Calculated properties

compound; space group; theory; remark; highest-frequency Γ mode without LO–TO splitting [cm^-1]
CoSn3; I41/acd; r2SCAN meta-GGA; without LO-TO splitting; 207
tetragonal Ba2 Bi2 Ca2 Se1; I4/mmm; r²SCAN+rVV10; without LO-TO splitting; 336
monoclinic Ni1 O16 P4 Sn3; Pm; r²SCAN+U; "has imaginary modes; without LO-TO splitting"; 1245
cubic Mg5 Pt10 Si16; F-43m; r2SCAN meta-GGA; without LO-TO splitting; 487
Ba3CaTi2O8; P-3m1; r2SCAN meta-GGA; "has imaginary modes; without LO-TO splitting"; 817
InSeF; C2/m; r²SCAN+rVV10; without LO-TO splitting; 379
monoclinic Pb1 Rb2 Te6 Th2; C2/m; r²SCAN+rVV10; without LO-TO splitting; 145
rhombohedral H1 Na1 Se1 Zn1; R-3m; r2SCAN meta-GGA; without LO-TO splitting; 1676
monoclinic Cr1 Mn2 O5; P2/c; r²SCAN+U; without LO-TO splitting; 672
scheelite-type CsRuO4; -; r2SCAN meta-GGA; "has imaginary modes; without LO-TO splitting"; 912
rhombohedral Mo2 O11 Ta2; R-3m; r²SCAN+rVV10; "has imaginary modes; without LO-TO splitting"; 1061
MnFeGe; P-3m1; r2SCAN meta-GGA; without LO-TO splitting; 277